DFT results

trigonal In3P2Sb (space group No. 156), Te_Sb center, +2% biaxial strain in the (0001) plane (cubic {111}), 1 in 4 substituted by LDA (remark: doubtful: it includes the strain energy of another functional's geometry) → substitution energy -0.18 eV
monoclinic HfGeSi4N8 (space group No. 6) by GFN1-xTB (tight binding) → orientationally averaged effective hole mass (harmonic average) 2.960 m_0, G_H 32.17 GPa, E_VRH 90.27 GPa, ω_max(Γ) of the simulation cell 991.7 cm^-1, ν_H 0.403, polycrystalline longitudinal sound velocity 6.573 km/s
trigonal HfTaNb2N4 (space group No. 156), V_Nb^{0} center (site 2 of 2), 32-atom supercell by r2SCAN → mean outward relaxation of the nearest neighbours around the defect 0.061 Å, maximum host-atom displacement Δr_max 0.083 Å
GeSi3 (space group Fmm2), (100) surface, 7.8 Å film, hydrogen-capped by PBEsol → IP 4.78 eV